Simulation summary

| Formula | System | Functional | Remark | net growth per cycle (GPC) of Hf at 100 °C [atoms/nm²] | net growth per cycle (GPC) of Si at 100 °C [atoms/nm²] |
|---|---|---|---|---|---|
| Hf(N(CH3)2)4/SiHCl3/H2 thermal ALD of HfSi on the Si-terminated HfSi(210) surface (axes b < c < a) | doses: 10 Pa for 2 s then 100 Pa for 10 s then 100 Pa for 10 s, with 5 s purges | a mean-field microkinetic model on optB88-vdW//rev-vdW-DF2 (worse than guessing on published processes) | this model missed its lab check; growth from the precursor alone may be false; the model has no sink for the precursor's carbon, so any that stays limits growth; some by-products' volatility is assumed; saturation is unsure, as dense layers rebuild the surface; no growth of HfSi, with solid C favoured; that may be false, as this functional puts deposition too far uphill | 0.00 | 0.00 |